ErOAt in P4/nmm, temperature: 300 by Boltzmann equation in r2SCAN+rVV10 → mean lattice thermal conductivity at 300 K by the Boltzmann equation in r2SCAN 4.33 W/(m K), lattice thermal conductivity in its worst direction at 300 K by the Boltzmann equation in r2SCAN 0.52 W/(m K), ratio of the lattice thermal conductivity in r2SCAN with dispersion forces at 300 K in the best direction to that in the worst 12.0, mean width of the phonons, as a share of their frequency, in r2SCAN with dispersion forces at 300 K 2.1 %, share of the lattice thermal conductivity that is tunnelling between modes at 300 K by the Boltzmann equation in r2SCAN 2 %
Cs2RhH5 in P4/mmm by DFT (r2SCAN) → electron effective mass 0.33 electron masses
MnFe2IrSi2 in P-3m1 by DFT (PBE) → largest atomic moment 2.84 μB, magnetisation 0.00 T, size of the spin polarisation at Fermi level 0.0 %, lead of parallel spins over the best other order -10 meV per magnetic atom
NaCaSb in Pnma by r2SCAN+rVV10 → magnetic moment 0.0 μB per atom